Computed values

We ran RPBE//rev-vdW-DF2 on the reaction MoCp(NO)* → Mo(Cp)* + NO* on Mo(321) (remark: a lower path, on which other bonds change too, may exist) and found that its activation barrier relative to the adsorbed reactant is 0.13 eV.